(110)-oriented Ge7SiO16 surface (space group Cmmm, No. 65) by band alignment in G0W0 (on r2SCAN's bands) (remark: about 0.3 eV less on a face of like energy) -> G0W0 ionization potential 10.16 eV, G0W0 electron affinity of the most stable surface 5.29 eV
(100)-oriented PtBr2F2 surface (space group P2_1/c, No. 14) by band alignment in G0W0 (on r2SCAN's bands) -> G0W0 ionization potential 9.28 eV, G0W0 electron affinity of the most stable surface 6.41 eV
SnVO3(PO4) (space group P-1, No. 2), (001) face by band alignment in G0W0 (on r2SCAN's bands) (remark: about 0.9 eV more on a face of like energy) -> G0W0 ionization potential 10.11 eV, G0W0 electron affinity of the most stable surface 3.91 eV
(110)-oriented Tl2Si2O7 surface (space group C2/m, No. 12) by band alignment in G0W0 (on r2SCAN's bands) -> G0W0 ionization potential 8.41 eV, E_vac − E_CBM (G_0W_0) 5.19 eV